WC gives tetragonal KIF in I4/mmm a ΔH<sub>f</sub> of -2.11 eV per atom.
LDA predicts that hexagonal CSe<sub>2</sub> in P6<sub>3</sub>/mmc has a ΔH<sub>f</sub> of 1.53 eV per atom.
HSE06 gives rhombohedral lead sulfide (Pb<sub>4</sub>S<sub>3</sub>) in R-3m a ΔH<sub>f</sub> of -0.33 eV per atom.
PET-MAD-S 1.6 (machine-learned potential) gives CsMgAlP2 in C2/m a ΔH<sub>f</sub> of -0.76 eV per atom.